Calculations on RhInSn (F-43m, no. 216) with r2SCAN yield an average Bader charge of Rh of -1.02 e, an average Bader charge of In of 0.59 e and an average Bader charge of Sn of 0.43 e. With r2SCAN+rVV10, we obtain for TlTaI$_6$ (C2/c, no. 15) an average Bader charge of Tl of 0.65 e, an average Bader charge of Ta of 1.91 e and an average Bader charge of I of -0.43 e. Calculations on YPd$_2$Al$_9$ (I4$_1$/amd, no. 141) with r2SCAN yield an average Bader charge of Y of 1.60 e, an average Bader charge of Pd of -3.21 e and an average Bader charge of Al of 0.53 e. With r2SCAN, we obtain for Ba$_2$Pt$_7$Zn$_{12}$ (P-6, no. 174) an average Bader charge of Ba of 1.28 e, an average Bader charge of Pt of -1.10 e and an average Bader charge of Zn of 0.43 e. With r2SCAN+rVV10, we obtain for Cs$_3$AcSc$_2$Te$_6$ (C2/m, no. 12) an average Bader charge of Cs of 0.75 e, an average Bader charge of Sc of 1.73 e, an average Bader charge of Ac of 1.90 e and an average Bader charge of Te of -1.27 e. Calculations on RhPdGa (I4mm, no. 107) with r2SCAN yield an average Bader charge of Rh of -0.38 e, an average Bader charge of Pd of -0.32 e and an average Bader charge of Ga of 0.70 e. Calculations on MnCo (Imma, no. 74) with r2SCAN yield an average Bader charge of Mn of 0.40 e and an average Bader charge of Co of -0.40 e. With r2SCAN, we obtain for La$_2$Au$_3$Ga$_5$ (Ibam, no. 72) an average Bader charge of La of 1.59 e, an average Bader charge of Au of -1.20 e and an average Bader charge of Ga of 0.08 e.